ωB97M(2)//PBE0-D3(BJ) gives the gas-phase reaction AsH2(tBu) → AsH2 + tBu a bond dissociation energy at 298 K (as an enthalpy) of 248.1 kJ mol⁻¹.

ωB97M(2)//PBE0-D3(BJ) gives the gas-phase reaction SiH2 → SiH + H a bond dissociation energy at 298 K (as an enthalpy) of 321.6 kJ mol⁻¹.

r2SCAN-D4//PBE0-D3(BJ) gives the gas-phase reaction VEtCl3 → VCl3 + Et a bond dissociation energy at 298 K (as an enthalpy) of 178.2 kJ mol⁻¹.

PBE0-D3(BJ) gives the gas-phase reaction GeH3I → GeH2I + H a bond dissociation energy at 298 K (as an enthalpy) of 325.6 kJ mol⁻¹ and an entropy of reaction at 298 K and 1 bar of 126 J/(mol K).

PBE0-D3(BJ) predicts that the gas-phase reaction AlMe(OH)2 → AlMe(OH) + OH (remark: not checked against measurements) has a bond dissociation energy at 298 K (as an enthalpy) of 516.3 kJ mol⁻¹ and an entropy of reaction at 298 K and 1 bar of 155 J/(mol K).

CCSD(T)//PBE0-D3(BJ) predicts that the gas-phase reaction PMe2(hmds) → PMe2 + hmds (hmds: bis(trimethylsilyl)amido) (remark: not checked against measurements) has a bond dissociation energy at 298 K (as an enthalpy) of 342.7 kJ mol⁻¹.

r2SCAN-D4//PBE0-D3(BJ) predicts that the gas-phase reaction Ga(hfac)3 → Ga(hfac)2 + hfac (hfac: hexafluoroacetylacetonato) (remark: not checked against measurements) has a bond dissociation energy at 298 K (as an enthalpy) of 375.8 kJ mol⁻¹.

ωB97M(2)//PBE0-D3(BJ) gives the gas-phase reaction GeCpCl3 → GeCpCl2 + Cl a bond dissociation energy at 298 K (as an enthalpy) of 389.7 kJ mol⁻¹.